Calculated properties

According to r2SCAN+rVV10, Ag16Cd7Ge8NbTe8Se24 (Cm) has a net magnetization of 0.00 μB per atom.
At the r2SCAN+rVV10 level, TlDyTe4 (P4/nbm) (remark: 4f moments left out) shows a net magnetization of 0.00 μB per atom.
At the r2SCAN level, Sc2CS (R-3m) shows a net magnetization of 0.00 μB per atom.
According to r2SCAN, ZrFe3Si2 (C2/m) has a net magnetization of 0.00 μB per atom.